Relaxed structures from a DFT study of an As vacancy near the interface of Al2O3 on Ga-terminated GaAs(001)

They can include metastable forms and reference structures, such as a clean host or a free molecule. Learned potentials proposed many of the starting structures, and made any amorphous part.

A periodic cell (Al112As95Ga112H4O190, charge +1), relaxed in HSE06:
513
Lattice="11.3358 11.3358 0 -11.3358 11.3358 0 -0.0466 0.1965 31.2178" pbc="T T T"
Ga -2.669 8.705 0.149
O 1.738 4.101 0.235
Ga 8.671 8.705 0.15
Ga -8.766 8.836 0.222
Ga 2.569 8.836 0.225
Ga -3.169 14.093 0.246
Ga 8.166 14.097 0.249
O 1.737 15.437 0.235
Ga -11.202 11.265 0.311
Ga 0.133 11.264 0.312
Ga -5.532 16.849 0.314
Ga 5.803 16.854 0.315
Ga -6.071 11.82 0.477
Ga 5.266 11.826 0.484
Ga 2.865 2.918 0.965
Ga 2.866 14.257 0.966
As -1.526 4.311 1.387
As -1.521 15.643 1.381
As 1.251 7.17 1.471
As -4.27 7.283 1.485
As 7.067 7.28 1.482
As 1.257 18.506 1.47
As -7.239 10.074 1.7
As -1.445 10.065 1.736
As 4.095 10.076 1.704
As 9.894 10.067 1.739
As 4.369 4.458 1.949
As -9.995 12.687 1.912
As 1.342 12.688 1.91
As -4.374 12.816 1.868
As 6.962 12.828 1.878
As 4.369 15.798 1.949
Ga -2.877 5.762 2.921
Ga -2.872 17.094 2.912
Ga -0.116 2.985 2.984
Ga 2.689 5.863 3.025
Ga -5.725 8.629 2.997
Ga 5.609 8.625 2.994
Ga -0.112 14.322 2.982
Ga 2.698 17.207 3.031
Ga -0.043 8.55 3.055
Ga -0.031 19.889 3.054
Ga -2.888 11.396 3.185
Ga 8.452 11.403 3.187
Ga -8.546 11.369 3.296
Ga 2.784 11.371 3.3
Ga -5.636 14.32 3.323
Ga 5.702 14.339 3.336
As 1.323 4.373 4.446
As 1.335 15.707 4.443
As -1.48 18.478 4.442
As -1.488 1.584 4.508
As -1.493 7.148 4.454
As 4.158 7.248 4.456
As -7.169 7.256 4.467
As -4.337 9.981 4.531
As 7 9.981 4.524
As -1.491 12.918 4.5
As -4.206 4.476 4.587
As 1.316 9.945 4.588
As -7.131 12.869 4.615
As 4.211 12.867 4.613
As -4.2 15.788 4.565
As 1.333 21.281 4.591
Ga -0.066 0.126 5.916
Ga 2.728 2.971 5.933
Ga -0.073 5.769 5.906
Ga 5.587 5.822 5.883
Ga -5.736 5.866 5.928
Ga -2.898 8.56 5.921
Ga 8.455 8.565 5.897
Ga -0.089 11.458 5.915
Ga 2.752 14.317 5.928
Ga -0.05 17.113 5.898
Ga -2.866 2.975 5.971
Ga -8.533 8.607 5.991
Ga 2.782 8.596 5.975
Ga -5.708 11.437 5.982
Ga 5.631 11.432 5.982
Ga -2.859 14.307 5.968
As 4.181 4.394 7.318
As 7.003 7.205 7.34
As -1.503 10.028 7.337
As 9.86 10.017 7.317
As 1.36 12.85 7.339
As 4.204 15.73 7.327
As 1.347 1.528 7.37
As -1.469 4.381 7.38
As 1.34 7.183 7.356
As -4.341 7.261 7.425
As -7.134 10.047 7.407
As 4.193 10.022 7.381
As -4.292 12.886 7.367
As 7.047 12.875 7.366
As -1.442 15.708 7.369
As 1.362 18.517 7.359
Ga -5.774 14.274 8.743
Ga -2.885 17.141 8.735
Ga -0.091 2.933 8.777
Ga -2.919 5.783 8.781
Ga 2.77 5.785 8.761
Ga -0.074 8.625 8.767
Ga 5.611 8.615 8.793
Ga -2.924 11.422 8.777
Ga 2.775 11.44 8.787
Ga 8.465 11.432 8.752
Ga -8.554 11.456 8.814
Ga -0.015 14.291 8.751
Ga 5.605 14.295 8.76
Ga 2.815 17.142 8.764
Ga -0.043 19.968 8.764
Ga -5.706 8.737 8.904
As 1.318 4.383 10.135
As -7.137 7.235 10.221
As -1.528 7.24 10.186
As 4.175 7.205 10.199
As -9.971 10.032 10.233
As 1.361 10.014 10.224
As 7.053 10.031 10.173
As -1.419 12.794 10.165
As 9.854 12.828 10.209
As -7.141 12.892 10.23
As 4.21 12.853 10.181
As -4.365 15.739 10.156
As 1.399 15.7 10.152
As 7.017 15.688 10.216
As -1.483 18.548 10.171
As -4.357 10.261 10.379
Ga -2.654 14.503 11.294
Ga 2.695 2.969 11.536
Ga -0.078 5.802 11.544
Ga 0.01 17.16 11.526
Ga -5.721 5.809 11.619
Ga 5.581 5.818 11.644
Ga 8.437 8.616 11.612
Ga -2.964 8.659 11.598
Ga 5.648 11.435 11.594
Ga 8.402 14.211 11.625
Ga 2.783 14.274 11.565
Ga -0.051 0.114 11.66
Ga -8.524 8.649 11.679
Ga 2.78 8.599 11.679
Ga 0.004 11.455 11.678
Ga -5.671 11.871 11.984
As -1.441 4.319 12.922
As 4.15 4.314 12.93
As -1.387 15.691 12.943
As 1.356 7.1 13.043
As 6.992 7.255 13.049
As -1.412 9.943 13.031
As 4.273 10.03 13.036
As 4.16 15.701 12.961
As 1.386 1.538 13.052
As -4.345 7.266 13.055
As 9.874 9.982 13.053
As -7.041 10.105 13.054
As 6.998 12.802 13.108
As 1.431 12.872 13.058
As 1.358 18.501 13.053
Ga -5.816 13.944 14.041
Ga -2.849 5.756 14.246
Ga -2.892 17.056 14.259
Ga -0.061 2.974 14.431
Ga -0.011 14.297 14.426
Ga 5.495 14.291 14.406
Ga 2.81 5.664 14.461
Ga 0.023 8.541 14.516
Ga 8.434 11.313 14.504
Ga -8.483 11.456 14.465
Ga 2.925 11.485 14.452
Ga 2.783 17.05 14.452
Ga -0.056 19.908 14.497
Ga -5.808 8.609 14.573
Ga 5.555 8.605 14.6
Ga -2.593 10.995 14.822
As -4.425 15.583 15.381
As -4.347 4.451 15.589
As -1.481 7.025 15.835
As -9.791 9.931 15.795
As 1.62 9.936 15.783
As -1.436 12.849 15.837
As 9.87 12.83 15.803
As -1.516 18.341 15.82
As 4.014 7.181 15.89
As -7.202 12.975 15.917
As 3.996 18.551 15.903
As 1.363 4.298 15.954
As 4.13 12.988 16.001
As 1.366 15.646 15.962
As 7.091 9.939 16.092
As -4.283 9.896 16.156
Ga -3.17 14.237 16.88
Ga 8.223 14.231 16.901
Ga -5.733 5.821 17.049
Ga -11.119 11.525 16.983
Ga 0.279 11.504 16.99
Ga -5.714 17.063 16.963
Ga 5.831 11.73 17.234
Ga -5.55 11.757 17.221
Ga 0.186 5.962 17.339
Ga 0.154 17.308 17.332
Ga -3.145 19.318 17.34
Ga -3.114 7.95 17.384
Ga 2.383 2.715 17.604
Ga 2.394 14.049 17.619
Ga 2.65 8.576 17.723
Ga 2.626 19.924 17.716
O 6.662 7.073 17.908
O 0.911 7.672 17.915
O -4.348 13.104 17.886
O 7.004 13.112 17.892
O 0.882 19.011 17.912
O -4.678 7.139 17.973
H -6.253 15.996 17.987
H 4.997 16.086 18.032
O -10.028 12.558 18.182
O 1.315 12.554 18.197
O -0.145 10.389 18.434
O -2.645 15.025 18.435
O -0.168 21.743 18.441
O -2.625 3.687 18.467
O -7.024 8.388 18.645
O 4.33 8.38 18.634
O -6.549 11.233 18.69
O 4.804 11.226 18.693
Al -0.225 8.686 18.829
Al -0.254 20.036 18.815
O -0.075 5.067 18.929
O -1.9 7.983 18.882
O -0.087 16.399 18.918
O -1.928 19.338 18.854
O 2.838 3.871 18.997
O 2.828 15.214 19.007
O -9.012 9.97 19.221
O 2.348 9.965 19.219
Al 5.81 7.572 19.503
Al -3.796 13.756 19.498
Al 7.548 13.768 19.507
Al -5.531 7.609 19.56
Al -10.214 11.28 19.56
Al 1.138 11.268 19.572
Al -1.307 3.869 19.694
Al -1.316 15.199 19.669
Al -7.305 9.741 19.796
Al 4.067 9.735 19.793
Al 1.38 4.742 20.141
Al -6.126 12.114 20.116
Al 5.213 12.121 20.114
O -4.951 15.097 20.077
O 6.385 15.11 20.08
Al -6.956 15.367 20.085
Al 4.38 15.378 20.092
Al 1.371 16.081 20.133
O 4.904 6.025 20.19
O 4.913 17.378 20.225
O -2.203 2.304 20.322
O 1.882 6.585 20.292
O -4.415 12.083 20.315
O 6.923 12.086 20.32
O -2.196 13.623 20.28
O 0.34 14.496 20.348
O 1.878 17.925 20.287
O 0.342 3.161 20.357
O -4.001 6.904 20.413
O -5.264 9.303 20.437
O 6.066 9.293 20.419
O -4.004 18.226 20.376
Al -2.461 7.677 20.603
O -0.01 8.591 20.6
Al -2.47 19.018 20.577
O -0.036 19.922 20.587
O -6.985 13.555 20.696
O 4.351 13.56 20.694
Al -4.109 5.191 20.815
O -0.432 11.268 20.777
O 10.897 11.272 20.785
Al -4.108 16.517 20.8
O -2.294 4.915 20.866
O -2.299 16.231 20.851
Al 3.47 6.676 21.041
O -9.48 12.21 21.001
O 1.861 12.209 21.006
Al 3.461 18.016 21.049
O -2.597 9.362 21.111
O 8.728 9.36 21.105
O -7.487 8.428 21.159
O 3.849 8.423 21.157
Al -4.004 10.495 21.206
Al 7.323 10.491 21.201
O -7.057 11.007 21.183
O 4.288 11.009 21.182
O 3.077 4.638 21.278
Al -1.595 12.453 21.344
O 3.076 15.984 21.281
Al 0.577 7.064 21.42
Al 9.735 12.452 21.361
Al 0.565 18.402 21.408
Al -0.931 9.791 21.598
O 0.294 16.625 21.641
Al -0.944 21.127 21.594
Al 0.895 2.193 21.674
O 0.3 5.288 21.653
Al 0.899 13.535 21.668
Al -7.95 12.512 21.824
Al 3.392 12.509 21.824
O -1.464 18.462 22.042
O -1.446 7.134 22.057
O -2.769 11.576 22.221
O 8.563 11.565 22.227
Al 5.027 9.248 22.252
Al -6.31 9.26 22.253
Al -1.347 5.26 22.399
Al -1.355 16.593 22.385
O -4.583 5.197 22.529
O -4.585 16.531 22.515
O -0.571 1.838 22.625
O -0.572 13.179 22.611
O 2.165 2.725 22.819
O -4.862 10.319 22.841
O 6.471 10.309 22.839
O 2.164 14.066 22.817
O 3.551 6.542 22.91
O 3.543 17.885 22.917
Al 2.985 4.466 23.036
O 1.055 7.674 23.022
O -5.294 7.866 23.041
O 6.045 7.858 23.039
Al 2.981 15.806 23.038
O 1.046 19.012 23.012
O -2.316 3.851 23.317
Al -5.948 6.18 23.332
Al 5.392 6.174 23.332
O -0.583 9.679 23.33
O -4.663 13.438 23.265
O 6.674 13.439 23.269
O -2.321 15.184 23.305
O -0.592 21.012 23.326
O -7.348 12.177 23.457
O 3.99 12.177 23.459
Al -4.111 15.124 23.506
Al 7.228 15.125 23.514
O -7.614 9.396 23.597
O 3.724 9.391 23.598
O -6.703 15.704 23.622
O 4.628 15.709 23.623
Al -0.68 7.616 23.833
Al 2.652 7.907 23.794
Al -3.673 11.677 23.755
Al 7.661 11.676 23.759
Al -0.691 18.95 23.825
Al 2.64 19.251 23.794
Al -1.498 2.453 24.004
O -0.701 5.821 24.027
Al -1.499 13.789 23.993
O -0.707 17.155 24.016
Al -4.197 8.856 24.094
Al 7.138 8.854 24.092
O -9.846 12.008 24.274
O 1.491 12.012 24.272
Al -5.999 12.943 24.278
Al 5.336 12.944 24.281
Al 0.383 10.656 24.477
Al -8.256 10.885 24.453
Al 3.083 10.884 24.454
Al 0.379 21.989 24.47
Al 1.535 2.559 24.61
O 2.028 4.428 24.554
O -3.087 10.183 24.565
O 8.243 10.183 24.57
Al 1.533 13.896 24.609
O 2.022 15.766 24.555
O -2.558 7.807 24.688
O -2.561 19.142 24.682
O -2.574 12.725 24.834
O 8.76 12.724 24.84
O -0.181 14.415 24.949
O -0.179 3.079 24.957
O 1.768 9.683 25.015
O 1.763 21.01 25.004
O -6.032 6.279 25.082
O 5.302 6.278 25.082
O -4.91 11.825 25.209
O 6.424 11.825 25.212
O -4.518 15.545 25.153
O 6.816 15.543 25.159
Al -0.466 4.798 25.397
Al -6.325 15.784 25.412
Al 5.008 15.786 25.41
Al -0.466 16.135 25.388
O 2.324 7.175 25.468
Al -1.851 9.378 25.502
O -6.657 13.976 25.514
O 4.675 13.978 25.514
O 2.317 18.511 25.467
Al -1.853 20.713 25.5
O -0.311 8.171 25.571
O -5.22 8.952 25.625
O 6.113 8.95 25.624
O -0.317 19.502 25.567
O -0.726 10.773 25.826
O -0.726 22.106 25.823
O -7.346 11.388 25.929
O 3.991 11.388 25.931
Al 2.243 5.452 26.009
Al 2.241 16.789 26.009
Al 1.339 8.459 26.229
Al 1.331 19.793 26.227
O -1.943 5.129 26.328
Al -5.48 7.33 26.342
Al 5.856 7.328 26.342
O -1.942 16.466 26.323
O 2.024 2.29 26.37
Al -5.685 10.52 26.37
Al 5.65 10.519 26.373
Al -3.543 12.484 26.413
Al 7.79 12.484 26.417
O 2.023 13.627 26.369
Al -2.373 7.096 26.5
Al -2.371 18.43 26.498
O 3.752 4.862 26.638
Al -7.635 13.056 26.595
Al 3.699 13.057 26.595
O 3.751 16.201 26.638
Al -3.73 4.568 26.713
O 0.626 5.225 26.73
Al -3.728 15.905 26.709
O 0.623 16.562 26.727
O -3.994 6.502 26.819
O -3.993 17.838 26.816
O -3.414 14.114 27.031
O 7.92 14.113 27.036
O -2.456 8.907 27.096
O -2.456 20.241 27.095
O -6.726 7.238 27.581
O 4.611 7.237 27.582
Al -0.8 11.082 27.554
Al 10.534 11.082 27.552
O -4.655 11.492 27.608
O 6.679 11.492 27.612
O 2.085 20.354 27.745
Al 0.858 2.296 27.768
O 2.087 9.016 27.751
O -6.506 9.84 27.845
O 4.83 9.839 27.849
O -2.263 12.019 27.797
O 9.072 12.018 27.799
Al 0.859 13.632 27.769
O -5.292 15.865 27.783
O 6.042 15.866 27.788
O -0.664 3.161 27.986
O -1.388 6.913 27.99
O -10.645 11.89 28.019
O 0.693 11.89 28.021
O -0.663 14.497 27.984
O -1.387 18.248 27.989
Al -0.936 5.171 28.087
Al -0.932 16.507 28.081
Al 4.502 5.54 28.25
O -6.988 13.012 28.208
O 4.348 13.012 28.209
Al 4.502 16.877 28.251
Al -2.324 2.656 28.421
Al -7.594 8.542 28.384
Al 3.744 8.54 28.389
Al -2.324 13.992 28.416
O -0.325 9.697 28.508
O -0.326 21.032 28.506
O -2.718 4.515 28.728
O -2.717 15.85 28.723
Al -1.674 8.544 28.757
Al -6.503 11.318 28.763
Al 4.835 11.318 28.766
Al -1.674 19.879 28.756
Al -9.913 10.355 28.909
Al 1.425 10.355 28.911
O 1.859 2.838 29.11
O 3.026 5.383 29.099
O 1.86 14.173 29.111
O 3.028 16.718 29.101
Al -3.641 11.46 29.207
Al 7.695 11.46 29.211
Al -4.391 4.868 29.274
O -8.313 11.294 29.279
O 3.024 11.294 29.284
Al -4.39 16.201 29.27
Al -8.201 13.054 29.521
Al 3.135 13.054 29.523
O 0.093 5.343 29.575
O 0.096 16.679 29.572
O -5.656 6.036 29.722
O 5.678 6.031 29.721
O -2.912 9.849 29.709
O 8.424 9.848 29.711
Al 1.711 4.578 29.778
Al 1.712 15.913 29.778
O -3.043 13.191 29.87
O 8.293 13.192 29.875
O -7.829 8.488 30.06
O 3.51 8.486 30.066
O -5.326 11.459 30.076
O 6.011 11.462 30.082
H -0.567 0.977 30.402
H -0.567 12.313 30.402
O -1.554 7.728 30.462
O -1.551 19.064 30.462
O 1.175 10.157 30.697
O 1.175 21.494 30.695
O -4.419 15.58 30.91
O 6.915 15.582 30.913
O -7.402 13.313 31.044
O 3.935 13.316 31.047
Ga -0.478 6.264 31.126
Ga -0.474 17.599 31.124
